We ran DFT-r2SCAN on rhombohedral rubidium europium fluoride RbEuF3 [R-3c, no. 167] and found that its magnetisation is 0.80 T and its spin polarisation at Fermi level is 91 %.

We ran r²SCAN+rVV10 on tetragonal Br5 Cs2 I1 Th1 [I4mm, no. 107] and found that its energy above hull is 8 meV/atom, its cohesive energy is 3.87 eV/atom, its density is 4.74 g/cm³ and its formation energy with spin-orbit coupling is -2.001 eV/atom.

When monoclinic strontium cobalt bromide SrCo2Br6 [C2/c, no. 15] is calculated with r²SCAN+U+rVV10, the energy above hull is 77 meV/atom and the density is 4.15 g/cm³.

When tetragonal CePdIn5 intermetallic [P4/mmm, no. 123] is calculated with DFT-r2SCAN, the electrons per atom (filled shells, Ce 5d) is 2.5, the band centre from the Fermi level (filled shells, Ce 5d) is -2.51 eV, the electrons per atom (filled shells, Ce 4f) is 1.2, the band centre from the Fermi level (filled shells, Ce 4f) is -0.44 eV, the electrons per atom (filled shells, Pd 4d) is 9.3 and the band centre from the Fermi level (filled shells, Pd 4d) is -3.62 eV.

We ran DFT-r2SCAN on tetragonal B1 C1 Ni1 Sc1 [P4/nmm, no. 129] and found that its states at the Fermi level per eV per atom of its element (Sc 3d) is 0.21, its states at the Fermi level per eV per atom of its element (Ni 3d) is 0.17, its states at the Fermi level per eV per atom of its element (B 2p) is 0.11 and its states at the Fermi level per eV per atom of its element (C 2p) is 0.13.

When Bi4Ge3O12 [I-43d] is calculated with DFT-r2SCAN, the field gradient Vzz (Bi) is -43.6 ×10²¹ V/m², the field gradient's asymmetry (Bi) is 0.00, the quadrupole coupling size (Bi) is 445 MHz, the highest NQR line (Bi) is 74.2 MHz, the field gradient Vzz (Ge) is 2.48 ×10²¹ V/m² and the field gradient's asymmetry (Ge) is 0.00.

When orthorhombic LiAt·H2O [Pmma, no. 51] is calculated with r²SCAN+rVV10, the electron effective mass is 0.27 electron masses.

When trigonal O6 Rb1 Sb1 Te1 [P312, no. 149] is calculated with r²SCAN shifted to the HSE06 gap, the refractive index at long wavelengths is 1.71, the electronic permittivity is 2.92, the refractive index at 589 nm is 1.73, the birefringence at long wavelengths is 0.055, the birefringence at 589 nm is 0.060 and the Abbe number is 42.

We ran DFT-r2SCAN on tetragonal titanium nitride Ti4N5 [I4/m, no. 87] and found that its states at the Fermi level is 0.22 per eV per atom.

We ran DFT-r2SCAN on hexagonal B8 La9 Na3 O27 [P-62m, no. 189] and found that its formation energy is -3.22 eV per atom.

When rhombohedral barium palladium gallium phosphide Ba2Pd6GaP [R-3m, no. 166] is calculated with DFT-r2SCAN, the wavelength (dip in reflectance) is 600 nm and the reflectance (dip in reflectance) is 47 %.

We ran r²SCAN+rVV10 on rhombohedral Mo1 Nb4 S1 Se9 [R3m, no. 160] and found that its volume is 21.8 Å³ per atom.

We ran DFT-r2SCAN on orthorhombic AgAu5In2 intermetallic [Pbam, no. 55] and found that its unscreened plasma energy of free electrons is 7.61 eV, its plasmonic quality −ε1/ε2 at 633 nm is 1.3, its sunlight absorbed by an opaque piece is 21 %, its daylight through a 10 nm film is 32 %, its width of hyperbolic range is 0.00 eV and its mean interband ε2 from 800 to 2500 nm is 23.

We ran DFT-r2SCAN on monoclinic hafnium niobium nitride Hf2NbN3 [C2/m, no. 12] and found that its states at Fermi level with spin-orbit coupling is 0.33 per eV per atom and its cohesive energy with spin-orbit coupling is 7.11 eV/atom.

We ran DFT-r2SCAN on Y2V4Ga3C3 [C2/c] and found that its field gradient Vzz (Y) is 3.47 ×10²¹ V/m² and its field gradient's asymmetry (Y) is 0.65.

When trigonal I1 Na1 O6 Pd1 [P312, no. 149] is calculated with DFT-r2SCAN, the electron mass (in the ab plane) is 2.6 m_e and the electron mass (along c) is 3.9 m_e.